First-principles data

Hf(NH2)F* → HfF* + NH2* on Hf/N-terminated HfN(100) by r²SCAN+rVV10//rev-vdW-DF2 (remark: the same calculation in rev-vdW-DF2 missed its lab check) => reaction barrier measured from the adsorbed reactant 1.61 eV
Ge-Ge bond cleavage by F⁻ in the germanium cluster model Ge(OH)2F-GeH3 in water, 1 M etchant, 3 more waters treated explicitly, associative channel by ωB97M-V/SMD//B3LYP-D4 (remark: this method missed its lab check; B3LYP-D4 and ωB97M-V disagree, so the saddle may be misplaced; a lower path may exist; ωB97M-V's barriers for Ge and SiGe are far above those from measured etch rates) => Gibbs free energy barrier at 25 °C (largest rise from the reactants or any preceding minimum) 140.2 kJ/mol, log10 of the per-bond transition state theory rate in s⁻¹ at 25 °C in 1 M etchant -11.8, per-bond log_10(k_TST/L mol⁻¹ s⁻¹) at 25 °C in the dilute limit -11.8
bare copper (111) substrate, band of the Mo-O stretch of O bonded to Mo (one mode per cell) at the reacting site after the step MoOCl4 → MoOCl3* + Cl*, simulation cell of 0.9 nm² by r²SCAN+rVV10 (remark: not checked against measurements; the product may have lower forms) => IR intensity per cell with the field normal to the surface 34 km/mol
α-quartz SiO2 in P3221, Ag on Si's site, charge +1, spin 1, about C1 symmetry, nucleus: Si with 4 O at 1.59 to 1.70 Å, 1.7 Å from the atom with the most spin, mean of 2 alike by r²SCAN on HSE06 geometries (remark: a lower, rearranged state exists; may be spin-contaminated; the isotropic part lacks core polarization) => ²⁹Si Fermi contact term 17.3 MHz, ²⁹Si anisotropic hyperfine parameter b (with A∥ = a + 2b) -0.46 MHz
aqueous cleavage of the Ge-O bond of Ge(GeH3)(OH)2-OGeH3 (a cluster model of germanium's native oxide) by HF with H3O⁺, microsolvated by 3 additional H2O, c(preassociated etchant) = 1 mol/L, associative path by r²SCAN-D4/SMD//B3LYP-D4 (remark: this method missed its lab check; the change with temperature is unreliable) => common logarithm of the transition-state theory (TST) rate per bond per second with 1 molar pre-associated etchant at 80 °C 7.2
gas-phase reaction between Ti(CH3)Cl3 and SiCl3 yielding Ti(CH3)Cl2 and SiCl4 by abstraction by ωB97X-D3(BJ) => ΔSr(T = 298 K, P = 1 bar) 1.0 J/(mol K), ZPE contribution to the enthalpy of reaction -1.9 kJ/mol
CuAu-type In0.5Ga0.5As, Si substituting for Ga neighboring an As-site vacancy, In and Ga in alternate (001) planes (the real alloy is mostly random), charge 0, Cs symmetry, local vibrational mode: the highest of 3 by RPBE at r²SCAN's lattice => vibrational wavenumber in the harmonic approximation using a cell with 64 sites and a single k point 322 1/cm
amorphous Ga-Zn oxide (Ga:Zn = 1:5), O atom (bonded to 2 Ga and 1 Zn; 2.55 Å from the defect) at an O vacancy with one H 2.5 Å away (charge -1; as H on metal; the missing O was bonded to 1 Ga and 3 Zn; the metals nearest to the vacant site are Ga at 1.6 Å, Zn at 1.6 Å, Zn at 1.7 Å, Zn at 2.5 Å and Ga at 3.2 Å) by LAK on r²SCAN geometries (remark: such values missed their lab check; a learned potential made the glass; metals trap two of the electrons, and in HSE06 such forms are almost never as stable as charge +1) => C_Q(¹⁷O) 4.96 MHz
monoclinic HfO2, Ca substituting for Hf neighboring N substituting for O, ground-state configuration in each charge state by r2SCAN (remark: the supercell may bias an open shell's anisotropy; not checked against measurements) => dE_f/dε_∥ ((001) biaxial strain, tension positive, charge state +2, EF = E_VBM) -206 meV/%, strain sensitivity of the charged-state formation energy at the VBM, q = +2, uniaxial tensile stress along [100], signed per unit tensile strain -48 meV/%
BAs (space group F-43m) doped with Mg to 1.1×10²¹ cm⁻³ (3.12% substitution of B), periodically doped with neutral impurities, r2SCAN cell parameters from before doping, excluding SOC by HSE06 on r²SCAN geometries (remark: not checked against measurements) => band-unfolding weight on the Fermi surface 64 %, proportion of the band's wavefunction weight on Mg sites at E = EF 2.8 %, contribution of the replaced host atom to the band at the Fermi surface before doping 1.4 %
Al7BN8 in Cm, Re substituting for B, ordered phase of the alloy by r2SCAN => shortest Re–N separation, defect charge +1 1.93 Å, displacement of Re from the lattice site in charge state +1 0.36 Å, shortest Re–N separation, defect charge 0 2.03 Å, displacement of Re from the lattice site in charge state 0 0.44 Å, shortest Re–N separation, defect charge -2 2.21 Å, displacement of Re from the lattice site in charge state -2 0.53 Å
alpha-Al2O3 in R-3c, C substituting for O neighboring Y substituting for Al, charge +3, spin 1/2, about C1 symmetry, nucleus: O with 4 Al at 1.84 to 2.00 Å, 2.57 Å from the atom with the most spin by DD-PBE0 on HSE06 geometries => isotropic part of the ¹⁷O hyperfine tensor -9.92 MHz, anisotropic part b of the ¹⁷O hyperfine interaction (A∥ = a_iso + 2b) -5.36 MHz, ¹⁷O quadrupole coupling constant 2.85 MHz, atomic spin population (Voronoi partitioning) 0.029 electrons
an intermediate of the gas-phase ligand exchange WBr5 + Al(CH3)2Cl → WBr4Cl + Al(CH3)2Br, doublet, with both the old and the new bonds by PBE0-D3(BJ)//ωB97X-D3(BJ) (remark: not checked against measurements; strong spin-orbit coupling is left out) => relative enthalpy at 298 K (vs. separated reactants) -98.4 kJ/mol
a-Ga-Zn-O (cation ratio Ga:Zn = 1:1), O atom (bonded to 3 Zn; 3.55 Å from the defect) at interstitial H (charge -1; as a hydroxyl; nearest metals Zn at 2.4 Å, Zn at 2.4 Å, Zn at 2.6 Å, Zn at 2.7 Å and Zn at 3.2 Å) by LAK on r²SCAN geometries (remark: such values missed their lab check; a learned potential made the glass; metals trap two of the electrons; includes a lasting rearrangement of the glass) => C_Q(¹⁷O) 4.45 MHz
hydrogen interstitial (H_i) in amorphous In-Ge oxide with In:Ge = 5:1, Fermi level at the conduction band edge, relative to ½H2 by HSE06 (relaxed in HSE06) (remark: a learned potential made the glass; not checked against measurements; some of its traps are shallow in r2SCAN, and may ionise in a larger cell) => root-mean-square deviation of the formation energy from its site average, charge -1 0.39 eV
bare Al(111), ordered monolayer of the carboxylic acid C7H5F9O2 (R-COOH → RCOO* + ½ H2, R = 1H,1H,2H,2H-perfluorohexyl), 2.9 molecules per nm², 1 per cell by optB88-vdW on rev-vdW-DF2 geometries (remark: not checked against measurements; noisy by about 0.05 eV) => substrate workfunction (WF) before SAM deposition 4.20 eV
hydrogen-passivated Si(100)-2×1 surface with one hydrogen atom on each dimer atom, etch step (*Si)2(*SiH)SiBr + Br2(g) → (*Si)2SiBr2 + *SiHBr (Br2 breaking the Si-Si dimer bond), in-plane cell area of 1.18 nm² by HSE06-D3(BJ)//r²SCAN+rVV10 with a ωB97M-V cluster correction (remark: r2SCAN+rVV10 missed its lab check on barriers; a lower path may exist; for an etchant aimed at that atom, though a free one may go elsewhere; the molecule's second half may instead land elsewhere or escape) => back-reaction barrier 3.11 eV
reaction Si2H6* → SiH3SiH2* + H* on Si-terminated Mo3Si(110) precovered with 3.7 PF3 per nm², A = 1.35 nm² by r²SCAN+rVV10//rev-vdW-DF2 (remark: not checked against measurements; the layer rearranges into a higher form than its reference, and a lower one may exist) => energy change of the surface reaction, each species adsorbed on its own -0.63 eV
antipolar Pbca phase of Hf0.75Zr0.25O2 with Mg substituted on 3.12% of the cation sites and 1.56% of the O sites vacant for charge compensation, σ = 0, single SQS configuration, Hf23Zr8MgO63 by LDA (remark: not checked against measurements) => shortest axis of the pseudocubic unit cell 4.957 Å, intermediate pseudocubic lattice parameter 5.020 Å, longest pseudocubic lattice parameter 5.178 Å
B1-phase GaN with Ca occupying 16.7% and Sn occupying 16.7% of cation sites, σ = 0, single SQS configuration, Ga32Ca8Sn8N48 by r²SCAN+rVV10 (remark: this method missed its lab check) => total energy relative to the wurtzite structure 453.3 meV per formula unit
F adsorbed on clean Nb(110), coverage 1.1 nm⁻², reaction F(g) → F(surface), cell area 0.92 nm² by rev-vdW-DF2//r²SCAN+rVV10 (remark: r2SCAN+rVV10 missed its lab check) => mean energy of reaction for building up this coverage from zero -5.87 eV
a-In-Zn-O (cation ratio In:Zn = 1:5), O atom (bonded to 4 Zn; 3.96 Å from the defect) at interstitial H (charge +1; as a hydroxyl; nearest metals Zn at 2.2 Å, Zn at 2.4 Å, Zn at 2.6 Å, Zn at 2.7 Å and In at 2.8 Å) by LAK on r²SCAN geometries (remark: such values missed their lab check; a learned potential made the glass) => C_Q(¹⁷O) -1.50 MHz
Si2Ta in P6222, freestanding 0.22-nm-thick (0001)-oriented thin film, number of atomic layers N = 1 by RPBE on rescaled r²SCAN geometries (remark: the relaxation wasn't fully converged) => g(EF), electronic density of states per atom at the Fermi level 1.23 states/(eV atom)
zinc-blende GaP in F-43m, Si substituting for Ga neighboring Si substituting for Ga, charge +1, spin 1/2, about C2v symmetry, nucleus: P with 2 Si at 2.30 to 2.31 Å and 2 Ga at 2.42 Å, 2.3 Å from the atom with the most spin by PBEsol on HSE06 geometries => atomic spin population (Voronoi partitioning) 0.108 electrons
a-In-Ga-O (cation ratio In:Ga = 3:1), O atom (bonded to 4 In; 2.79 Å from the defect) at an O vacancy holding one H (charge +1; as H on metal; the missing O was bonded to 3 In and 1 Ga; nearest metals In at 2.0 Å, In at 2.4 Å, Ga at 2.5 Å, In at 2.6 Å and In at 2.8 Å) by r2SCAN (remark: such values missed their lab check; a learned potential made the glass; includes a lasting rearrangement of the glass) => C_Q(¹⁷O) -2.57 MHz, quadrupolar asymmetry 0.55
In-Ga-Zn oxide (amorphous, 3:1:1 metal atomic ratio), O atom (bonded to 2 In and 1 Zn; to 2 In and 2 Zn without the defect; 3.00 Å from the defect) at an O vacancy holding one H (charge -1; as H on metal; the missing O was bonded to 2 In and 2 Zn; nearest metals Zn at 1.7 Å, In at 2.2 Å, Zn at 2.3 Å, In at 2.6 Å and Zn at 3.7 Å) by r2SCAN (remark: such values missed their lab check; a learned potential made the glass; it may ionize in a larger cell; metals trap two of the electrons, and in HSE06 such forms are almost never as stable as charge +1) => C_Q(¹⁷O) 4.41 MHz, quadrupolar asymmetry 0.29
zinc-blende AsGa, Cl substituting for As, spin magnetic moments of 0 and 1 μB in charge states +2 and +1, respectively by HISS (remark: one charge is never the lowest (negative U); such values missed their lab check) => lattice relaxation energy in charge state +2, starting from the relaxed structure of charge state +1 0.57 eV, Huang-Rhys parameter for charge state +2, from the relaxed geometry of charge state +1 37, 1D effective phonon energy ħΩ, charge +2, +2/+1 CCD 15 meV, lattice relaxation energy in charge state +1, starting from the relaxed structure of charge state +2 0.18 eV, Huang-Rhys parameter for charge state +1, from the relaxed geometry of charge state +2 12, 1D effective phonon energy ħΩ, charge +1, +2/+1 CCD 14 meV
SiTi in Pnma, P at a vacancy trap on the Ti sublattice, P coordinated by 2 Si and 6 Ti, one Si displaced from its own site onto the Ti sublattice, vacancy formation energy included, P referenced to P2 gas and removed Ti to elemental Ti by PBEsol on rescaled r²SCAN geometries (remark: not checked against measurements) => solution energy E_sol excluding zero-point energy 2.02 eV, energy of dissolution (r2SCAN ZPVE included) 2.05 eV
HCHO on PF3-precovered Mo(110) (3.6 PF3/nm²), A = 1.12 nm² by optB88-vdW//rev-vdW-DF2 (remark: the same calculation in rev-vdW-DF2 missed its lab check on clean surfaces) => ΔE_ads (negative for stable adsorption) -2.41 eV, change in E_ads with respect to the pristine surface (positive = less strongly bound) -0.08 eV
HfO2 in the tetragonal P42/nmc structure with V replacing 12.5% of the cations and N replacing 6.25% of the anions, σ = 0, single SQS configuration, Hf28V4O60N4 by r²SCAN+rVV10 (remark: this method missed its lab check; the tetragonal cell is distorted, and is tetragonal only on average) => mean static k value at fixed strain 34.3, ε_min^S (static, smallest principal value) 19.4, middle principal static relative permittivity at fixed strain 38.6, highest principal component of the static clamped-strain permittivity 44.8
Cl adsorbed on clean Rh(100), coverage 20.9 nm⁻², removal of one surface atom as RhCl(g), cell area 1.15 nm² by RPBE//r²SCAN+rVV10 (remark: not checked against measurements; a rebuilt layer, which a real surface needn't reach; an upper bound; r2SCAN+rVV10's magnetism here may be an artefact) => energy of removal at the most favourable site found, using surface ligands where any are needed 3.36 eV
adsorbed SiH3CH3 → adsorbed SiH2CH3 + adsorbed H on Co/Si-terminated CoSi(100) bearing 3.2 Me-amd ligands per nm², 1.56 nm² cell, Me-amd: N,N'-dimethylacetamidinate by RPBE//rev-vdW-DF2 (remark: the layer rearranges into a lower form than its reference; the layer has a lower arrangement that the search missed) => reverse reaction barrier with respect to separately adsorbed products 0.86 eV